- Cu3Mg(OH)6Cl2 (R-3m), temperature: 300, grain: 50: r2SCAN+U four-phonon contribution to the total scattering rate of heat-carrying phonons at room temperature (BTE, r2SCAN+U) 14.0 %, Λ50 (r2SCAN+U phonon BTE, 300 K) 33.3 nm, fraction of bulk lattice thermal conductivity retained at a grain size of 50 nm (300 K, r2SCAN+U) 60.2 %
- layered lithium chromium oxide (R-3m), temperature: 300: r2SCAN+U four-phonon contribution to the total scattering rate of heat-carrying phonons at room temperature (BTE, r2SCAN+U) 21.3 %, Λ50 (r2SCAN+U phonon BTE, 300 K) 17.2 nm
- AuAsO4 (C2/c): r2SCAN+U four-phonon contribution to the total scattering rate of heat-carrying phonons at room temperature (BTE, r2SCAN+U) 26.0 %
- Gd3CuO6 (R-3), temperature: 300: r2SCAN+U four-phonon contribution to the total scattering rate of heat-carrying phonons at room temperature (BTE, r2SCAN+U) 3.0 %, Λ50 (r2SCAN+U phonon BTE, 300 K) 82.9 nm
- magnesite (magnesium carbonate): r2SCAN+U four-phonon contribution to the total scattering rate of heat-carrying phonons at room temperature (BTE, r2SCAN+U) 12.2 %
- sanmartinite (zinc tungstate): r2SCAN+U four-phonon contribution to the total scattering rate of heat-carrying phonons at room temperature (BTE, r2SCAN+U) 7.0 %, Δκ_lat/κ_lat on full isotopic enrichment of every element (r2SCAN+U, 300 K) 0.63 %
- double perovskite strontium copper tellurate: r2SCAN+U+rVV10 four-phonon contribution to the total scattering rate of heat-carrying phonons at room temperature (BTE, r2SCAN+U) 12.0 %, Λ50 (r2SCAN+U phonon BTE, 300 K) 13.8 nm
- ilmenite-type CuVO3 (R-3): r2SCAN+U four-phonon contribution to the total scattering rate of heat-carrying phonons at room temperature (BTE, r2SCAN+U) 20.0 %
- Cu2CoTeO6 (I212121): r2SCAN+U+rVV10 four-phonon contribution to the total scattering rate of heat-carrying phonons at room temperature (BTE, r2SCAN+U) 19.0 %, Λ50 (r2SCAN+U phonon BTE, 300 K) 33.6 nm
- AgMn(PO4)2 (P21/c), temperature: 300: r2SCAN+U four-phonon contribution to the total scattering rate of heat-carrying phonons at room temperature (BTE, r2SCAN+U) 10.0 %, Λ50 (r2SCAN+U phonon BTE, 300 K) 24.7 nm
- Mg2Mo3O8 (P63mc): r2SCAN+U four-phonon contribution to the total scattering rate of heat-carrying phonons at room temperature (BTE, r2SCAN+U) 2.0 %
- double perovskite Ba2NiMoO6, temperature: 300: r2SCAN+U four-phonon contribution to the total scattering rate of heat-carrying phonons at room temperature (BTE, r2SCAN+U) 6.8 %, Λ50 (r2SCAN+U phonon BTE, 300 K) 32.3 nm
- LaMoO3 (Pnma), temperature: 300: r2SCAN+U four-phonon contribution to the total scattering rate of heat-carrying phonons at room temperature (BTE, r2SCAN+U) 7.6 %, Λ50 (r2SCAN+U phonon BTE, 300 K) 44.7 nm
- Ca2TaMoO6 (P21/c), temperature: 300, grain: 50: r2SCAN+U four-phonon contribution to the total scattering rate of heat-carrying phonons at room temperature (BTE, r2SCAN+U) 6.6 %, Λ50 (r2SCAN+U phonon BTE, 300 K) 39.3 nm, fraction of bulk lattice thermal conductivity retained at a grain size of 50 nm (300 K, r2SCAN+U) 57.8 %
- popovite (Cu5O2(AsO4)2), temperature: 300: r2SCAN+U four-phonon contribution to the total scattering rate of heat-carrying phonons at room temperature (BTE, r2SCAN+U) 19.2 %, Λ50 (r2SCAN+U phonon BTE, 300 K) 8.6 nm
- Cu2Cd3(PO4)4 (P1): r2SCAN+U four-phonon contribution to the total scattering rate of heat-carrying phonons at room temperature (BTE, r2SCAN+U) 16.8 %
- ZnNiGe2O6 (R3), temperature: 300: r2SCAN+U four-phonon contribution to the total scattering rate of heat-carrying phonons at room temperature (BTE, r2SCAN+U) 6.2 %, Λ50 (r2SCAN+U phonon BTE, 300 K) 75.6 nm
- Ba4Cu2O7 (P21/c): r2SCAN+U four-phonon contribution to the total scattering rate of heat-carrying phonons at room temperature (BTE, r2SCAN+U) 5.1 %
- rhombohedral bismuth ferrite, temperature: 300: r2SCAN+U four-phonon contribution to the total scattering rate of heat-carrying phonons at room temperature (BTE, r2SCAN+U) 14.0 %, Λ50 (r2SCAN+U phonon BTE, 300 K) 44.9 nm
- ScVO3 (Ibca), temperature: 300: r2SCAN+U four-phonon contribution to the total scattering rate of heat-carrying phonons at room temperature (BTE, r2SCAN+U) 2.1 %, Λ50 (r2SCAN+U phonon BTE, 300 K) 86.5 nm
- Al2VO5 (C2/c), temperature: 300, grain: 50: r2SCAN+U four-phonon contribution to the total scattering rate of heat-carrying phonons at room temperature (BTE, r2SCAN+U) 3.8 %, Λ50 (r2SCAN+U phonon BTE, 300 K) 43.5 nm, fraction of bulk lattice thermal conductivity retained at a grain size of 50 nm (300 K, r2SCAN+U) 52.3 %
- CuTaO3 (C2/m): r2SCAN+U four-phonon contribution to the total scattering rate of heat-carrying phonons at room temperature (BTE, r2SCAN+U) 19.7 %
- Mg2VO3 (Immm), temperature: 300: r2SCAN+U four-phonon contribution to the total scattering rate of heat-carrying phonons at room temperature (BTE, r2SCAN+U) 6.5 %, Λ50 (r2SCAN+U phonon BTE, 300 K) 54.1 nm
- K2Cu3Ge5O14 (P-1): r2SCAN+U+rVV10 four-phonon contribution to the total scattering rate of heat-carrying phonons at room temperature (BTE, r2SCAN+U) 19.1 %, Λ50 (r2SCAN+U phonon BTE, 300 K) 20.1 nm